First-principles data

[HISS] YNi6Ge6(10-11) surface (space group P6/mmm), 11.5-Å-thick slab (remark: doubtful: it includes the strain energy of another functional's geometry): surface formation energy = 1.38 J m-2
[r2SCAN+SOC] V5Mo4Rh (space group P4/mmm) (remark: doubtful: it includes the strain energy of another functional's geometry): formation energy = -0.18 eV/atom
[DFT-LDA] TaPt2(001) surface (space group I4/mmm), 16.8-Å-thick slab: calculated band gap = 0.00 eV
[r2SCAN+D3(BJ)-ATM] CaMg3Cu3(0001) surface (space group P6_3/m), 4.2-Å-thick slab: calculated band gap = 0.00 eV
[TASK] RbNa2Bi(110) surface (space group Fm-3m), 16.9-Å-thick slab: electron affinity = 0.98 eV
[HSE12s] AgMnO4(010) surface (space group P2_1/c), 12.5-Å-thick slab: calculated minimum direct energy gap = 1.653 eV
[DFT-LDA] Ga2SnI6 (space group R3): effective mass of electrons = 0.47 m_e
[HSEsol] CuNiIrS4 (space group Imma), rhodium substitutional on iridium, 1 of 4 replaced (remark: doubtful: the average over energy may be far from the value at the Fermi level itself, and can even change the other way): N(E) within ~0.4 eV of E_F = 0.213 states/eV per atom
[MACE-MPA-0 (machine-learned potential)] Ba2EuSbO6 (space group Fm-3m), lanthanum substitutional on barium, 1 of 8 replaced: substitution energy = -1.27 eV
[AM05+SOC] La4Po3Te (space group Pm-3m) (remark: doubtful: it includes the strain energy of another functional's geometry): formation energy = -1.22 eV/atom
[r2SCAN+SOC] Ni8CuSn2Sb (space group Cm): N(E) within ~0.4 eV of E_F = 0.763 states/eV per atom
[r2SCAN+rVV10] Mg4MnPd5 (space group P4/mmm) (remark: not the ground state): net magnetization = 0.46 μ_B/atom